Computed values

When Sc2Cu2Sn (space group P4/mbm) is calculated with LDA (remark: doubtful: it includes the strain energy of another functional's geometry), the heat of formation is -0.5 eV atom⁻¹. When K2HgTe2 (space group C2/m) is calculated with SG4 (remark: doubtful: it includes the strain energy of another functional's geometry), the heat of formation is -0.6 eV atom⁻¹.